Calculated properties

formula  space group  case  theory  remark  result
CaY2O4  Cmcm  -  DFT (r2SCAN)  -  energy of formation -3.67 eV per atom
YSc3Al2N6 (yttrium scandium aluminum nitride)  C2/m, #12  Y_Sc^0 center (site 2 of 2), periodic cell with 36 atoms  RS-DDH  -  calculated widest gap near the Fermi level 1.256 eV; calculated gap between filled and empty levels 1.256 eV
Al3NiPt intermetallic  P3m1, #156  -  hybrid DFT (HSE06)  -  calculated band gap 0.00 eV
AgH4WNS4  I-4  Ge substituting for N, 1 in 4  DFT (LDA)  -  calculated widest gap near the Fermi level 1.714 eV; calculated gap between filled and empty levels 0.000 eV
nine-layer rhombohedral barium ruthenium trioxide  -  La_Ba center (site 2 of 2), substituted fraction x = 1/6  DFT-PBEsol  -  substitution energy -1.00 eV
ordered Hf0.5Ti0.5N  P-3m1, #164  (10-10)-oriented surface, 3.6 Å slab  DFT (LDA)  -  density of states within about 0.2 eV of the Fermi level 0.513 states/eV per atom
ZrPt2Se6 (zirconium platinum selenide)  P-3m1, #164  -  GFN1-xTB (tight binding)  doubtful: it relaxed to a cell whose proportions differ from the given one's by over 8%  density of states within about 0.4 eV of the Fermi level 0.838 states/eV per atom
La2PtSi2  C2/m  -  DFT-PBEsol  -  energy of formation -0.99 eV per atom
CaTiF5 (calcium titanium fluoride)  C2/c, #15  Pb_Ti center, 16.7% Pb doping  DFT-PBEsol  -  net spin moment of the cell 4 μB; largest spin moment on one atom 0.664 μB
PtAl  -  (110) film, about 9 Å thick, with In for the outermost Al  optB88-vdW  -  density of states within about 0.2 eV of the Fermi level 0.473 states/eV per atom
Mg3 S4 Te2 Zn3  P3m1, #156  Br_S center (site 2 of 4), substituted fraction x = 1/12  DFT (r2SCAN)  doubtful  substitution energy 1.25 eV
Ir1 P1 Te1  Pbca, #61  Sn_P center, substituted fraction x = 1/8  DFT-PBEsol  -  substitution energy 1.60 eV
Na4BaAs2 (sodium barium arsenide)  R-3m, #166  (11-20)-oriented surface, 12.5 Å slab  hybrid DFT (HSE06)  -  electron affinity 2.65 eV
ordered In2BiSe0.5S0.5  F222, #22  -  r2SCAN+rVV10  -  density of states within about 0.4 eV of the Fermi level 0.294 states/eV per atom
Sc5AlN6 (scandium aluminum nitride)  Cmmm, #65  Li_i^0 center, relative to the pure elements, supercell of 24 atoms  r2SCAN+rVV10  doubtful: it includes the strain energy of another functional's geometry  defect formation energy 2.72 eV
Al2 Ge1 Mg1 N4  Amm2, #38  -  DFT (LDA)  -  volume 10.9 Å³ per atom